With GGA-PBEsol, we obtain for PdCdSb (F-43m) an ω_ln of 9.7 meV and a λ_ep⟨(ħω)²⟩ of 53 meV².
With G0W0 from r²SCAN, we obtain for CaCl2-type PtO2 a direct QP gap minus fundamental QP gap (G_0W_0 from r2SCAN) of 0.19 eV.